1. TiNbAs2Cl2 (space group P2/m): r²SCAN (remark: doubtful: it includes the strain energy of another functional's geometry) formation energy -0.90 eV per atom
2. thallium hexafluorosilicate (space group Fm-3m, no. 225): PBE0@PBE theoretical VBM–CBM gap 6.75 eV
3. HgCdBr4 (space group P-4m2, no. 115): PBE+D3 elastic constant C13 12.58 GPa, elastic constant C33 15.89 GPa, elastic constant C44 2.48 GPa, Poisson's ratio ν_H in the Hill approximation 0.388
4. LiP2VSe6 (space group C2, no. 5): rSCAN (remark: doubtful: it includes the strain energy of another functional's geometry) formation energy -0.58 eV per atom